- SnO₂ in P3₂21, no. 154: PET-OMAD-S+D3(BJ) (machine-learned potential) lowest optical phonon at the zone centre (negative if imaginary) 107.4 cm⁻¹
- MgCdMn2O4 in Pm: MACE-MPA-0 (machine-learned potential) lowest optical phonon at the zone centre (negative if imaginary) 66.56 cm⁻¹
- LiPbLaHf₃O₉ in P3m1, no. 156: MACE-MPA-0 (machine-learned potential) lowest optical phonon at the zone centre (negative if imaginary) -156.4 cm⁻¹
- ZnPb in P6̄m2, no. 187: DFT-PBEsol lowest optical phonon at the zone centre (negative if imaginary) 70.05 cm⁻¹
- L1₂-ordered Pt₃Ag, ε_biax = +1.5% in the (110) plane, all other strains zero: EAM (force field) lowest optical phonon at the zone centre (negative if imaginary) 86.59 cm⁻¹
- P in Cmce, no. 64, at a pressure of 2 GPa: DFT (LDA) lowest optical phonon at the zone centre (negative if imaginary) 58.82 cm⁻¹
- CdZnTe2 in P3m1, -1.5% uniaxial strain along [11-20]: DFT-PBEsol lowest optical phonon at the zone centre (negative if imaginary) 31.93 cm⁻¹
- Li2GeO3 in Cmc21, +1% biaxial strain in the (010) plane, other dimensions held: DFT-r2SCAN lowest optical phonon at the zone centre (negative if imaginary) 154.9 cm⁻¹